cubic NbN [Fm-3m], under [211] uniaxial tensile stress by DFT (r2SCAN) (remark: not checked against measurements; in r2SCAN the structure is unstable, or nearly so, even before it's strained; earlier instabilities weren't tested) → ε_eng at peak tensile stress 25 %
subsurface interstitial N under the Ti(0001) surface, 1.9 N atoms/nm², most stable site 2.15 to 4.3 Å deep by RPBE on rescaled rev-vdW-DF2 geometries (remark: the same calculation in rev-vdW-DF2 missed its lab check on pure metals; magnetic, but relaxed without spin) → absorption energy of N relative to NH3(g) − 3/2 H2(g) (negative = exothermic) -2.63 eV, relative energy (on-surface nitrogen taken as zero) -0.98 eV
formation of CH3N(CH2)NH2* and H* from (CH3)2NNH2* on the Ru(0001) slab with Cp preadsorbed at a surface density of 1.9 nm⁻², supercell area of 1.59 nm² by RPBE//rev-vdW-DF2 (remark: the clean surface's cell may differ in width) → ΔΔE_TS (covered − clean, each vs. gas phase) 0.80 eV
aqueous-phase scission by H2F3⁻ of the Si–O linkage in the Si(OH)3–OB(OH)3⁻ cluster representing borosilicate glass, 1 M etchant, 3 more waters treated explicitly, associative channel by PBE0-D3(BJ)/SMD//B3LYP-D4 (remark: this method missed its lab check; continuum solvation is poor at so high a charge) → complexation free energy at 25 °C (reactant complex minus separated reactants) -7.0 kJ/mol, G_rel of the 1st TS (forming Si–F bond, 25 °C, zero at separated reactants) 46.2 kJ/mol, free-energy difference at 25 °C (first intermediate, an adduct, minus separated reactants) 39.9 kJ/mol, ΔG‡(TS2, H transfer) measured from the separated reactants at 25 °C 37.7 kJ/mol, Gibbs free energy of the second intermediate (adduct) relative to the separated reactants at 25 °C 21.0 kJ/mol, Gibbs free energy change from the isolated reactants to transition state 3 (silicon–oxygen bond scission) at 25 °C 24.8 kJ/mol
cubic Al8SbAs7 [F-43m], N interstitial, ordered alloy by G0W0@r2SCAN + r2SCAN relaxation energies (remark: a lower state may be missing; not converged with the cell's size; not checked against measurements) → donor level (1+/0) above E_v 0.41 eV
hydroxylated (-111) face of monoclinic-phase HfO2 with singly coordinated OH at 2.3 nm⁻² and bridging OH at 2.3 nm⁻², those unreacted O-H bonds that were held in place (2 per cell) around the step O-H* + RuCp2 → O-Ru(C5H5)* + CpH, 1.3 nm² surface cell by finite-field PBEsol (remark: not checked against measurements; the product may have lower forms; each bond is taken as a local mode) → total IR intensity of their stretching modes after the reaction step (electric field normal to the surface) 25 km/mol
SiGe (F-43m) with Mn replacing 3.12% of the Si atoms (7.3×10²⁰ cm⁻³), periodically doped ordered alloy, neutral impurities, r2SCAN cell parameters from before doping, excluding SOC by HSE06 on r2SCAN geometries (remark: not checked against measurements; a negative gap means that bands overlap) → calculated doped-supercell band gap (filled to empty bands, sampled k-points) -0.441 eV
gas-phase dissociation TaO(OH)(OtBu)2⁻ (in loosely held pieces) → TaO(OH)(OtBu) + OtBu⁻ by ωB97M-V//ωB97X-D3(BJ) (remark: not checked against measurements; the ion is at best metastable) → dissociation energy at 0 K 3.34 eV
a-In-Zn-O (cation ratio In:Zn = 2:1), O atom (neighbours Zn at 1.93 Å (which has 4 O), Zn at 2.07 Å (3 O), In at 2.16 Å (6 O), In at 2.41 Å (6 O); 3.54 Å from the defect) at an O vacancy (charge 0; the missing O was bonded to 1 In and 2 Zn; nearest metals Zn at 1.7 Å, In at 1.8 Å, Zn at 2.4 Å, In at 3.5 Å and In at 3.5 Å) by r2SCAN ΔSCF (remark: not checked against measurements; a learned potential made the glass; includes a lasting rearrangement of the glass) → core-electron binding energy shift ΔCEBE of O 1s from the O mean in the defect-free film -0.03 eV
wurtzite GaN [P63mc], Li on Ga's site next to Mn on Ga's site, charge -2, Cs symmetry, local vibrational mode: the 7th highest of 8, in a phonon gap by DFT (r2SCAN) → proportion of the vibrational mode's kinetic energy localised on the lithium of the defect 0.35, fractional contribution to the kinetic energy of the mode from one nitrogen atom located 2.03 Å from the defect lithium 0.19, squared amplitude of the normalized mass-weighted eigenvector on a Ga atom close to the defect 0.07, KE(N)/KE(mode) for N at 2.01 Å from defect Li (higher ratio of 2 such atoms) 0.06, proportion of the vibrational mode's kinetic energy carried by an N neighbour 2.01 Å away from the Li of the defect (lesser share of 2 such neighbours) 0.06, angle of the mode eigenvector to the crystallographic c axis at the defect's lithium atom 14 deg
the reaction SiH3N(CH3)2* → SiH2N(CH3)2* + H* on Si-terminated Mo3Si(110) precovered with 17.7 Mo per nm², 1.35 nm² cell by RPBE//rev-vdW-DF2 (remark: it may split as it lands; the saddle is mainly another motion than the bond's breaking) → activation barrier relative to the adsorbed reactant 0.42 eV
(101) surface of α-cristobalite SiO2 with 4.9 Q³ silanols/nm², band of the symmetric Ru-C stretch of CH bonded to two C and Ru (one mode per cell) at the reacting site before the step O-Ru(C5H5)* + H2O + H2O → O-Ru(OH)* + CpH + H2O (earlier: RuCp2 binds at O-H and loses Cp as CpH), 1.6 nm² surface cell by DFT (PBEsol) (remark: not checked against measurements; less sure, as it couples to atoms that were held; rough, from few k-points) → absolute IR intensity A per cell (E ∥ surface, both directions summed) 7.9 km/mol
a-In-Ga-O (cation ratio In:Ga = 1:2), Ga atom (bonded to 5 O; 2.34 Å from the defect) at interstitial H (charge +1; as a hydroxyl; nearest metals Ga at 2.3 Å, Ga at 2.4 Å, In at 2.5 Å, Ga at 3.0 Å and In at 3.0 Å) by HSE06 on r2SCAN geometries (remark: such values missed their lab check; a learned potential made the glass) → ⁷¹Ga C_Q 15.9 MHz
clean AlN(10-10), C atom (in C4F3; bonded to F and C, and to Al of the surface) of reacted hexafluorobutadiene (split into 3 × F (on Al) and C4F3 (on Al and N)), 1.08 nm⁻² coverage by r2SCAN on r2SCAN+rVV10 geometries (remark: other products may be lower) → net Bader charge of the carbon atom in the ground state 0.13 e, C Bader charge (core-hole state, incl. hole charge) -0.59 e, ΔN_Bader of the adsorbate (core-hole state minus ground state, overestimates charge transfer) 0.43
gas-phase conversion of WO2Cl2 to WO2BrCl via protonolysis by HBr with release of HCl by CCSD(T)//ωB97X-D3(BJ) (remark: the same calculation in ωB97M-V missed its lab check on transition metals' reaction enthalpies) → enthalpy change of the reaction at 298 K -5.0 kJ/mol
orthorhombic Hf0.5Zr0.5O2(100) film on an amorphous SiO2 substrate, Zr atom (bonded to 6 O at 1.99 to 2.26 Å; 2.1 Å from the defect's centre; 4.1 Å into the orthorhombic Hf0.5Zr0.5O2 from the interface) at an O vacancy (charge 0; 5.9 Å into the orthorhombic Hf0.5Zr0.5O2 from the interface) in a stack by HSE06 ΔSCF (remark: atoms' shifts narrowly missed their lab check; one small model of the interface; the alloy is an ordered stand-in) → Zr 3d core-level shift from the average line within undefected orthorhombic-phase Hf0.5Zr0.5O2 -0.93 eV
amorphous In-Ga-Zn oxide (In:Ga:Zn = 1:2:1), In atom (with a share of the trapped electrons; neighbours O at 2.10, 2.10, 2.44 and 2.47 Å; nearest metal Ga at 2.66 Å; 1.86 Å from the defect) at an O vacancy (charge 0; the missing O was bonded to 1 In and 2 Ga; nearest metals Ga at 1.6 Å, In at 1.9 Å, Ga at 2.4 Å, Zn at 2.8 Å and In at 3.6 Å) by DFT (r2SCAN) (remark: a learned potential made the glass) → s-electron gain inside the atomic sphere vs. the same atom with no defect 0.10
subsurface Cl_i in Mo(111), Cl coverage of 1.9 atoms/nm², most favorable site 2.15 to 4.3 Å beneath the surface by rev-vdW-DF2 → largest host-lattice atomic displacement u_max 0.67 Å, E_strain(host) 4.14 eV
additional O atom in a-Ti42C17N41, saddle point that sets the percolation threshold energy in one cell, nearby Ti at 1.88, 2.00 and 2.01 Å, not ZPE-corrected by DFT (r2SCAN) (remark: not checked against measurements; for H in metallic glasses such barriers are mostly above the measured ones; a learned potential made the glass) → per-atom permeation barrier with respect to gaseous triplet O2 -0.57 eV, diffusion barrier 3.34 eV
(111)-oriented germanium in which every top surface atom carries one H atom, etch step (*Ge)Ge(OH)3 + HF(g) → *GeH + GeF(OH)3(g) (HF breaking the last Ge-Ge back bond; once the site has reacted with 2 H2O), cell area 1.25 nm² by HSE06-D3(BJ)//r2SCAN+rVV10 (remark: r2SCAN+rVV10 missed its lab check on barriers; may include the relief of strain in an etched pit) → activation energy of the reverse reaction starting from the adsorbed products 2.25 eV
(110)-oriented silicon in which every top surface atom carries one H atom, etch step (*Si)(*SiH)2Si• + C2F6(g) → (*Si)(*SiH)2SiF + CF3(CF2)(g) (the dangling bond taking F from C2F6), cell area 1.25 nm² by HSE06-D3(BJ)//r2SCAN+rVV10 with a ωB97M-V cluster correction (remark: r2SCAN+rVV10 missed its lab check on barriers; semilocal DFT tends to lower or remove radicals' barriers) → activation energy from the adsorbed state 1.45 eV, barrier height relative to the separated reactants 1.30 eV, activation energy of the reverse reaction starting from the adsorbed products 1.93 eV, overall reaction barrier, taken as the greatest climb from any state to a later one on the energy profile including desorption 1.45 eV
rhombohedral Bi2Se3, substitutional Pb impurity at the Bi site by DD-RSH-CAM (remark: this method missed its lab check) → max. stable charge state q 0.00 e, lowest stable charge state -1 e
Al substituting for In, with F added, near the a-HfO2/a-In2O3 interface, z = 3.0 Å into amorphous In2O3, with z = 0 at interface 1 by hybrid DFT (HSE06) (remark: one site in one model; not checked against measurements) → ΔE of the passivation reaction with F2 molecules as reference, E_F = midgap of a-In2O3 (ΔE < 0 exothermic) -1.87 eV, energy of reaction for passivation from HF with 1/2 H2 given off, Fermi energy at midgap of amorphous In2O3 (negative = exothermic) 1.04 eV
amorphous Ga-Zn oxide (Ga:Zn = 1:5), O atom (bonded to 1 Ga and 2 Zn; 3.23 Å from the defect) at interstitial H (charge -1; as a hydroxyl; nearest metals Zn at 2.5 Å, Zn at 2.6 Å, Zn at 2.7 Å, Zn at 2.8 Å and Zn at 2.9 Å) by LAK on r2SCAN geometries (remark: such values missed their lab check; a learned potential made the glass; metals trap two of the electrons, and in HSE06 such forms are almost never as stable as charge +1; includes a lasting rearrangement of the glass) → nuclear quadrupole coupling constant C_Q of ¹⁷O 3.33 MHz